formula  system  functional  remark  forward reaction barrier relative to the local minimum directly before the TS [eV]  reverse Ea from the product-side minimum next to the TS [eV]
reaction H2* + Br* → HBr* + H* on Mo5Si3(110)  -  non-spin-polarized r2SCAN+rVV10//rev-vdW-DF2 in VASP  the same calculation in rev-vdW-DF2 missed its lab check; these minima needn't be the lowest  0.797  0.463
cleavage of adsorbed SiHCl3 into adsorbed SiCl3 and H on HfSi(210)  -  non-spin-polarized r2SCAN+rVV10//rev-vdW-DF2 in VASP  the same calculation in rev-vdW-DF2 missed its lab check; these minima needn't be the lowest  0.018  0.345
the reaction SiClI* → SiI* + Cl* on NiSi(010)  -  non-spin-polarized r2SCAN+rVV10//rev-vdW-DF2 in VASP  the same calculation in rev-vdW-DF2 missed its lab check; these minima needn't be the lowest  0.566  0.407
the reaction Cu(dmap)* → Cu(CH3N(CH3)CH2C(CH3)O)* + H* on η2-CuAl(001)  dmap: 1-dimethylamino-2-propoxide  non-spin-polarized r2SCAN+rVV10//rev-vdW-DF2 in VASP  the same calculation in rev-vdW-DF2 missed its lab check; these minima needn't be the lowest  1.225  0.044
reaction Si3H8* + Br* → SiH3SiH2SiH2* + HBr* on hexagonal MoSi2(10-11)  -  non-spin-polarized r2SCAN+rVV10//rev-vdW-DF2 in VASP  the same calculation in rev-vdW-DF2 missed its lab check; these minima needn't be the lowest  1.661  0.976